Computed values

With r2SCAN shifted to the HSE06 gap, we obtain for Ag1 Ca1 S3 Y1 (Cmcm) an onset of direct absorption at 1 per μm of 2.94 eV, a calculated onset above band gap of 0.37 eV, an onset of direct absorption at 10 per μm of 3.80 eV, a direct absorption at 589 nm of 0.00 per μm and an efficiency of an ideal solar cell 0.5 μm thick by direct absorption of 4.7 %.

With r2SCAN+rVV10 shifted to the HSE06 gap, we obtain for Ag1 Cl2 I1 Pb1 (P2$_{1}$/m) an onset of direct absorption at 1 per μm of 2.95 eV, a calculated onset above band gap of 0.06 eV, an onset of direct absorption at 10 per μm of 3.56 eV, a direct absorption at 589 nm of 0.00 per μm and an efficiency of an ideal solar cell 0.5 μm thick by direct absorption of 5.0 %.

With r2SCAN+rVV10 shifted to the HSE06 gap, we obtain for In1 Rb3 S3 (C2/m) an onset of direct absorption at 1 per μm of 3.57 eV, a calculated onset above band gap of 0.16 eV, an onset of direct absorption at 10 per μm of 4.21 eV, a direct absorption at 589 nm of 0.00 per μm and an efficiency of an ideal solar cell 0.5 μm thick by direct absorption of 1.0 %.

Calculations on strontium selenite (P2$_{1}$/m) with r2SCAN shifted to the HSE06 gap yield an onset of direct absorption at 1 per μm of 5.17 eV, a calculated onset above band gap of 0.03 eV, an onset of direct absorption at 10 per μm of 5.67 eV, a direct absorption at 589 nm of 0.00 per μm and an efficiency of an ideal solar cell 0.5 μm thick by direct absorption of 0.0 %.